Simulation summary

Slip by 1/2[110] on (001) in Ni3Si (Pm-3m) (between atomic planes 1.73 Å apart) was studied in r2SCAN (remark: not checked against measurements), where its maximum restoring stress, relaxation along the plane normal only equals 18.88 GPa.

1/2[1-11](110) slip in rhodium aluminide (Pm-3m) (biaxially stretched by 2% in the plane) was studied in r2SCAN (remark: not checked against measurements), where its maximum restoring stress, relaxation along the plane normal only equals 13.75 GPa and its GSFE at full slip (normal relaxation only) equals 1439 mJ/m².

Within r2SCAN, slip by 1/2[11-1] on (112) in NiGa (Pm-3m) (remark: not checked against measurements) is found to have a maximum restoring stress, relaxation along the plane normal only of 6.53 GPa and a GSFE at full slip (normal relaxation only) of 725 mJ/m².